| Compound | Space group | Case | Theory | Remark | Result |
|---|---|---|---|---|---|
| HfZrO₄ | #7 | substitutional Ti impurity at the Hf site neighboring a substitutional La impurity at the Zr site (TiHf–LaZr), polar orthorhombic phase, Hf and Zr in alternate (001) planes, charge -1, atom: Ti with 7 O at 1.85 to 2.42 Å, part of the defect | r2SCAN ΔSCF | such values missed their lab check, which had only other elements | core-level Ti 2p binding-energy shift (relative to Ti on Hf's site at charge 0) -0.33 eV; initial-state part of the Ti 2p shift (relative to Ti on Hf's site at charge 0) -0.41 eV; final-state (screening) part of the Ti 2p shift (relative to Ti on Hf's site at charge 0) 0.08 eV |
| TiN(001)/a-ZrO₂/TiN(001) MIM structure with 5.2 added oxygen atoms per nm² | - | Ti atom (bonded to 5 N at 2.00 to 2.16 Å and 1 F at 2.10 Å; bonded to the added F; in the electrode's outer plane) at F on O's site (1.9 Å into the amorphous ZrO2 from the electrode's outer plane) in a stack | r2SCAN ΔSCF | atoms' shifts narrowly missed their lab check; one small model of the interface | core-level Ti 2p binding-energy shift (relative to the same atom without the defect) -0.40 eV |
| monoclinic HfO2(010) between TiN(001) electrodes | - | Ti atom (bonded to 1 O at 2.04 Å, 1 C at 2.07 Å and 4 N at 2.08 to 2.26 Å; bonded to the added C; in the electrode's outer plane) at C on N's site (in the electrode's outer plane) in a stack | r2SCAN ΔSCF | atoms' shifts narrowly missed their lab check; one small model of the interface; the stack has a lower, rebuilt form | core-level Ti 2p binding-energy shift (relative to the same atom without the defect) -0.08 eV |
| β-Si3N4 | P63/m | Si on N's site next to Ti on Si's site, charge +1, on the N site with 3 Si at 1.73 Å, atom: Ti with 4 N at 1.86 to 2.50 Å and 1 Si at 2.43 Å, part of the defect | r2SCAN ΔSCF | such values missed their lab check, which had only other elements; less sure, as charge may have moved towards the hole | core-level Ti 2p binding-energy shift (relative to Ti on Si's site at charge 0) -0.33 eV; final-state (screening) part of the Ti 2p shift (relative to Ti on Si's site at charge 0) -0.18 eV |
| wurtzite AlN | #186 | substitutional Zn impurity at the Al site neighboring a substitutional Ti impurity at the Al site (ZnAl–TiAl), charge 0, atom: Ti with 4 N at 1.87 to 1.94 Å, part of the defect | r2SCAN ΔSCF | such values missed their lab check, which had only other elements | core-level Ti 2p binding-energy shift (relative to Ti on Al's site at charge +1) -0.70 eV; initial-state part of the Ti 2p shift (relative to Ti on Al's site at charge +1) -0.68 eV; final-state (screening) part of the Ti 2p shift (relative to Ti on Al's site at charge +1) -0.02 eV |
| rutile TiO2 | P42/mnm | Ag on Ti's site, charge -3, atom: Ti with 6 O at 1.85 to 2.02 Å, 2.9 Å from the defect | r2SCAN ΔSCF | such values missed their lab check, which had only other elements; less sure, as charge may have moved towards the hole | core-level Ti 2p binding-energy shift (relative to the perfect crystal) -0.58 eV; final-state (screening) part of the Ti 2p shift (relative to the perfect crystal) -0.18 eV |
| HfSiO₄ | #141 | substitutional Y impurity at the Hf site neighboring a substitutional Ti impurity at the Hf site (YHf–TiHf), charge -1, atom: Ti with 8 O at 1.98 to 2.37 Å, part of the defect | PBEsol ΔSCF on r2SCAN geometries | such values missed their lab check, which had only other elements | core-level Ti 2p binding-energy shift (relative to Ti on Hf's site at charge 0) -0.31 eV |
| MgO | #225 | substitutional Ti impurity at the Mg site neighboring a substitutional B impurity at the Mg site (TiMg–BMg), charge +3, atom: Ti with 6 O at 1.92 to 2.08 Å, part of the defect | r2SCAN ΔSCF | such values missed their lab check, which had only other elements | core-level Ti 2p binding-energy shift (relative to Ti on Mg's site at charge +2) 0.10 eV; initial-state part of the Ti 2p shift (relative to Ti on Mg's site at charge +2) 0.02 eV; final-state (screening) part of the Ti 2p shift (relative to Ti on Mg's site at charge +2) 0.08 eV |